Calculated properties

| Crystal | Symmetry | System | Theory | Remark | Result |
|---|---|---|---|---|---|
| Si | Fd-3m, No. 227 | interstitial Ni in the core of the full 60° dislocation, Burgers vector 1/2⟨110⟩, line along ⟨110⟩, glide plane (111), core structure: glide set, with a 5/7 ring and its core atoms paired along the line, one defect per 15.4 Å of line | r2SCAN meta-GGA | this method missed its lab check | segregation energy to the dislocation with EF at VBM + 0.21 eV, sign chosen so that positive means attraction 0.48 eV; segregation energy to the dislocation with EF at VBM + 0.34 eV, sign chosen so that positive means attraction 0.48 eV |
| In1 P1 | F-43m, No. 216 | O substituting for P at the P core of a 90° Shockley partial, Burgers vector 1/6⟨112⟩, line along ⟨110⟩, glide plane (111), core structure: glide set, with the double-period reconstruction, one defect per 16.7 Å of line | r2SCAN meta-GGA | this method missed its lab check in Si; includes the potential of a charged line, which depends on the cell | defect–dislocation binding energy at midgap EF, q = -1 at the core and q = +1 in the bulk, positive for attraction 1.25 eV; binding energy to the dislocation in charge state +1 (positive = attractive) 0.62 eV |